Calculations on a wurtzite-type Al0.67Sc0.33N(0001) capacitor with Ti-terminated TiN(111) electrodes at zero bias (8 cation planes thick, ordered alloy with zigzag chains of the rarer cation, rock-salt TiN strained to fit the film, abrupt single-domain model, with 1/3 H added for each outermost cation at its top interface, polarized away from the top interface, at the interface that the polarization points away from) with r2SCAN+rVV10 (remark: not checked against measurements; the electrode is strained by up to 5.6%) yield a greatest height of the film's N beyond its outermost cations of 0.87 Å.